* rhombohedral CrHf₂Mo₃ in No. 166: DFT-r2SCAN number of 5d electrons per hafnium atom in filled states 2.9, occupied Hf 5d band centre relative to E_F -1.72 eV, number of 4d electrons per molybdenum atom in filled states 5.3, occupied Mo 4d band centre relative to E_F -2.28 eV, number of 3d electrons per chromium atom in filled states 5.0, occupied Cr 3d band centre relative to E_F -1.75 eV
* Ca2PtO4 in Pbam: r2SCAN shifted to the HSE06 gap refractive index along the a axis at 589 nm 2.15, index of refraction for b-polarized light (589 nm) 2.15, n_c(589 nm) 2.34